DFT results

rev-vdW-DF2 predicts that F6 Sr1 Te1 [C2/m] has a theoretical band gap Eg of 4.35 eV.